DFT results

Compound  Space group  System  Theory  Computed direct band gap [eV]
K$_{3}$TeF  Pm$\bar{3}$m  -  DSH  4.350
ordered Ga$_{0.5}$Al$_{0.5}$BP$_{2}$  Amm2  -  HSEsol  1.425
Ga$_{3}$BN$_{3}$P  P3m1  -  HSE06 hybrid DFT  1.369
HgCN2  P21/c  -2.4% uniaxial strain along [001]  DD-RSH-CAM  4.146